DFT results

Compound & Symmetry & Case & Method & Remark & Result \\
\hline
HfWGeSi3 & P4mm & - & PET-OMAD-S (machine-learned potential) & - & V/N 15 Å^3/atom \\
CaAl$_{2}$Bi$_{2}$ & R$\bar{3}$m, rhombohedral & - & r2SCAN & - & formation enthalpy -0.3 eV atom⁻¹ \\
YGa$_{2}$ & Cmcm, orthorhombic & in the ScGa$_{2}$ lattice & PET-OMAD-S (machine-learned potential) & - & lowest Γ-point phonon frequency excluding acoustic modes (imaginary reported as negative) 43.19 cm⁻¹ \\
GeIn2Te4 & R-3m & - & optB88-vdW & doubtful: it includes the strain energy of another functional's geometry & formation enthalpy -0.2 eV atom⁻¹ \\
LuHBrI & P6$_{3}$mc, hexagonal & - & PET-MAD-S 1.6+D3(BJ) (machine-learned potential) & - & formation enthalpy -1.6 eV atom⁻¹ \\
B2 CoGa & Pm$\bar{3}$m, cubic & pressure: 6 GPa & PET-OMAD-S (machine-learned potential) & - & Hill shear modulus 70.54 GPa; Young's modulus E in the Hill approximation 190.3 GPa; elastic stiffness constant C$_{11}$ 248.8 GPa; elastic stiffness constant C$_{12}$ 191.3 GPa; elastic stiffness constant C$_{44}$ 126.5 GPa; polycrystalline Poisson's ratio ν (Hill average) 0.349 \\
PbCdSn$_{2}$Se$_{4}$ & C2/m, monoclinic & - & LDA & doubtful: the gap is so narrow that the bands may be crossed or inverted & theoretical band gap 0.1 eV \\
MgHgS$_{2}$ & Pmmn, orthorhombic & in the MgCdS$_{2}$ lattice & PBEsol & - & density of states N(E) averaged over approximately E$_{F}$ ± 0.2 eV 0.103 states/eV per atom \\
InGa3P2Sb2 & R3m & - & HSE06 & - & theoretical band gap 0.0 eV \\
orthorhombic RuB$_{2}$ & - & biaxially strained by -1% in the (100) plane & HISS & - & density of states N(E) averaged over approximately E$_{F}$ ± 0.2 eV 0.104 states/eV per atom; E$_{strained}$ − E$_{unstrained}$ 3.885 meV per atom; mean in-plane normal stress in the tension-positive convention -7.157 GPa \\
NbCoNiAl & F$\bar{4}$3m, cubic & uniaxial [111] strain of +2% & r2SCAN & - & lowest Γ-point phonon frequency excluding acoustic modes (imaginary reported as negative) 164.2 cm⁻¹ \\
Ca$_{4}$TaNbN$_{6}$ & C2, monoclinic & - & PBEsol & - & theoretical band gap 0.7 eV \\
Y$_{2}$Ir$_{2}$In & Immm, orthorhombic & - & PET-OMat-S (machine-learned potential) & - & V/N 22 Å^3/atom \\
Pt4PdAu & P2/m & - & MACE-MPA-0 (machine-learned potential) & - & maximum phonon frequency at Γ (simulation cell) 185.8 cm⁻¹; ΔE$_{mix}$ vs. I4/mmm Pt$_{2}$Pd and I4/mmm Pt$_{2}$Au -3.701 meV per atom \\
Zr$_{3}$TiF$_{8}$ & R3m, rhombohedral & - & PET-MAD-S 1.6+D3(BJ) (machine-learned potential) & - & elastic stiffness constant C$_{44}$ 2.78 GPa; maximum phonon frequency at Γ (simulation cell) 502.2 cm⁻¹; ΔE$_{mix}$ vs. R3m TiF$_{2}$ and R3m ZrF$_{2}$ 16.41 meV per atom; polycrystalline Poisson's ratio ν (Hill average) 0.184 \\
Mg2MoO5 & Cmcm & - & SevenNet-0 (machine-learned potential) & - & lowest Γ-point phonon frequency excluding acoustic modes (imaginary reported as negative) -111.9 cm⁻¹ \\